DFT results

The reaction O-H* + Ru(tmm)(CO)3 → O-Ru(CO)3(tmm·H)* (Ru(tmm)(CO)3 = tricarbonyl(trimethylenemethane)ruthenium) at a full inhibitor layer of aniline (bound by aniline + OH* → C6H6N* + H2O; 4.2 per nm²) on OH-terminated amorphous HfO2 (6.7 OH nm⁻²) (lateral cell area 1.19 nm², under 10 Pa of gas) was studied in transition-state theory on r²SCAN+rVV10 (remark: not checked against measurements; from a constrained structure, not a true saddle; one patch of a glass that a learned potential made; the final products' energy is unknown; with estimated vibrations), where its log10 of the site-normalised net rate (s⁻¹) at 150 °C, parallel reactions not considered equals -50.9, its log10 of the site-normalised net rate (s⁻¹) at 250 °C, parallel reactions not considered equals -41.5 and its log10 of the site-normalised net rate (s⁻¹) at 350 °C, parallel reactions not considered equals -35.1. Within r²SCAN, hexagonal gallium mononitride (GaN) (space group P63mc) (wurtzite-type, sheared along [0001] on (10-10) with the remaining stresses relaxed to zero) (remark: past the first instability in r2SCAN) is found to have a relative volume change at 35% shear strain of -1.8 % and a relative volume change at 36.8% shear strain of -2.1 %. A F(P) center in zinc-blende aluminum monophosphide (space group F-43m) (1×10²⁰ cm⁻³ defects in the +2 charge state, F displaced from the lattice site on relaxation, without phonon–carrier scattering) was studied in HSE06 (partly with r²SCAN force constants) + T-matrix and Boltzmann transport (remark: the same calculation in r2SCAN missed its lab check on dopants that give free carriers), where its lattice thermal conductivity at 300 K with defect scattering from the mass difference only equals 97.6 W m-1 K-1. the reaction SiCl3I* → SiCl3* + I* on Si-terminated hexagonal MoSi2(10-11) was studied in harmonic transition-state theory on r²SCAN+rVV10//rev-vdW-DF2 (remark: the same calculation in rev-vdW-DF2 missed its lab check on barriers; the surface itself rearranges), where its log10 of the reverse reaction rate per site in s⁻¹ at unit coverages and 300 °C equals -0.9. Within PBE0-D3(BJ)//ωB97X-D3(BJ), the gas-phase reaction Al(CH3CH(CH3)O)(CH3)2 + Si(OCH3)(OSiH3)3 → Al(OSi(OSiH3)3)(CH3)2 + CH3CH(CH3)OCH3 (second reactant: a molecular model of a methoxy group; surface modeled: silica) (remark: not checked against measurements) is found to have an enthalpy barrier at 298 K with respect to the free reactants on the singlet potential energy surface of 115.9 kJ mol⁻¹. Within PBEsol ΔSCF on r²SCAN+rVV10 geometries, a C atom (bonded to 2 H, C and S) of intact adsorbed HexSH on Ru(0001)-p(2×2)-O (θ = 1/4, hcp sites) (surface concentration Γ = 0.99 nm⁻²) (remark: its lab check passed, but had no case like this) is found to have a C 1s core-level binding energy relative to E_F (calibrated against one experimental peak) of 284.85 eV. A S(O) center in α-aluminum(III) oxide (space group R-3c) (total spin moment of 0 μB in the +2 charge state and 1 μB in the +1 charge state) was studied in DD-r²SCAN (remark: one charge is never the lowest (negative U)), where its (+2/+1) double donor level above the valence band equals 2.81 eV and its (+2/+1) double donor level below the conduction band equals 7.34 eV. the polar Pca2₁ phase of Hf0.5Zr0.5O2 with 6.25 cat.% Gd and 6.25 cat.% Ta (zero pressure, one Hf14Zr14Gd2Ta2O64 SQS) was studied in r²SCAN, where its ⟨ε^S⟩, static relative permittivity equals 24.6, its low-frequency dielectric constant along [100], the long axis, at constant strain equals 21.2, its static dielectric constant along b at fixed strain equals 27.1 and its static dielectric constant along the polar c axis at fixed strain equals 25.5. A Zn atom (bonded to 4 O; 3.15 Å from the defect) at interstitial H (charge -1; as a hydroxyl; nearest metals Zn at 2.3 Å, Zn at 2.5 Å, Zn at 2.6 Å, In at 2.7 Å and Zn at 3.0 Å) in amorphous In-Zn oxide (In:Zn = 1:3) was studied in r²SCAN (remark: not checked against measurements; a learned potential made the glass; it may ionize in a larger cell; metals trap two of the electrons, and in HSE06 such forms are almost never as stable as charge +1; without the cell's charged background, about 0.2 eV higher per unit of positive charge; with the core hole its sign may differ), where its initial-state Zn 1s binding energy relative to the average for zinc in the defect-free film equals -0.22 eV and its Zn 1s binding energy shift without final-state effects, relative to the same atom in the absence of the defect equals -0.20 eV. the Si-terminated fluorite NiSi2(111) / about 10 Å of melt-quenched TiN / Si-terminated fluorite NiSi2(111) junction (energetically lowest of 3 small configurations, bottom layer first, close-packed directions parallel, twinned leads) was studied in r²SCAN (remark: a learned potential made the glass), where its net Bader charge of the lower NiSi2 layer normalised by area equals 1.4 e/nm², its net Bader charge per unit area of the TiN equals 0.7 e/nm² and its Q_Bader/A of the upper NiSi2 equals -2.1 e/nm². Within rev-vdW-DF2, the reaction Ti(N(CH3)2)2* + H* → Ti(N(CH3)2)* + HN(CH3)2* on Si-terminated TiSi(210) (axes b < c < a) (remark: this method missed its lab check; a lower minimum lies just before the saddle; only an estimate, as no saddle converged) is found to have an E_act vs. separately adsorbed reactants of 1.33 eV. HI adsorbed at the bare (110) facet of RuAl (intact molecule, surface coverage 1.00 nm^-2) was studied in RPBE (remark: at best metastable, as a reacted form is lower in r2SCAN+rVV10), where its shortest I_ads–Ru_surf bond distance equals 2.80 angstrom. Within r²SCAN, C at the asymmetric 33.6° grain boundary (-2 -13 5)/(-3 -3 2) (Σ33) in bcc Mo (lowest arrangement found, 5.73 solute atoms per nm²) (remark: not checked against measurements; a lower structure may exist) is found to have a Ē_seg per solute atom from the most stable bulk Mo site, negative if bound of -2.24 eV. high-pressure monoclinic niobium trisulphide (structure optimized with r2SCAN, axes chosen so that c > a > b) was studied in r²SCAN (remark: without dispersion, so weakly bound layers or chains may lie too far apart), where its resistivity times electron mean free path (same λ for all states, from the directional mean of the conductivity) equals 66.9 ×10⁻¹⁶ Ω m². Within rev-vdW-DF2, the reaction 1.321 NbSi2(s) + NbCl5(g) → 0.4643 Nb5Si3(s) + 5/4 SiCl4(g) (remark: this method missed its lab check, putting depositions too far uphill) is found to have a reaction energy from total electronic energies of -0.49 eV, a free energy change of the reaction at 200 °C, 1 bar of each gas of -0.55 eV, a free energy change of the reaction at 300 °C, 1 bar of each gas of -0.56 eV and a free energy change of the reaction at 400 °C, 1 bar of each gas of -0.57 eV. Within PBE0-D3(BJ), the gas-phase reaction As(vinyl)3 → AsH(vinyl)2 + C2H2 is found to have an imaginary frequency of the transition state (absolute value) of 813 cm-1, a transition-state C-H bond length (bond being broken) of 2.032 angstrom, a transition-state As-C bond length (bond being broken) of 1.885 angstrom and an As-H distance of the forming bond at the TS of 1.563 angstrom.